Computed values

We ran r2SCAN+rVV10 on an inhibitor layer of ethanethiol (bound by EtSH + NH2* → C2H5S* + NH3) on amorphous Si3N4 with 4.3×10¹⁴ cm⁻² NH2 and 4.3×10¹⁴ cm⁻² NH (1.16 nm² cell, 0.9 molecules per nm²) (remark: one patch of a glass that a learned potential made; the slab has a lower form; this layer may not form) and found that its average S-Si bond length to the surface is 2.19 Å, its average Bader partial charge of the largest surface-bound fragment of a molecule is -0.73 e and its dipole moment change per cell with respect to the uninhibited surface (positive end outward = positive) is -0.13 e Å.